Task: estimate the r²SCAN result for a Zn substitutional on Ta in Aurivillius-phase strontium bismuth tantalate (Cmc21) (remark: this charge state isn't settled).
Answer: distance from the Zn atom to its nearest neighbour, O (charge +2) 1.93 Å, displacement of the Zn atom from the lattice site (charge +2) 0.34 Å, distance from the Zn atom to its nearest neighbour, O (charge +1) 1.97 Å, displacement of the Zn atom from the lattice site (charge +1) 0.27 Å, distance from the Zn atom to its nearest neighbour, O (charge 0) 1.93 Å and displacement of the Zn atom from the lattice site (charge 0) 0.34 Å

Q: What does DD-RSH-CAM give for Zn at an interstitial site in hexagonal lanthanum oxide (P-3m1)?
A: The distance from the Zn atom to its nearest neighbour, O (charge +2) is 1.95 Å, the distance from the Zn atom to its nearest neighbour, O (charge 0) is 2.50 Å, the distance from the Zn atom to its nearest neighbour, O (charge -1) is 2.02 Å, the distance from the Zn atom to its nearest neighbour, O (charge -3) is 2.07 Å and the distance from the Zn atom to its nearest neighbour, O (charge -4) is 2.10 Å.